First-principles data

Ar2CrF10 (R-3m, #166)
functional: HSE06 hybrid DFT
calculated bandgap: 2.80 eV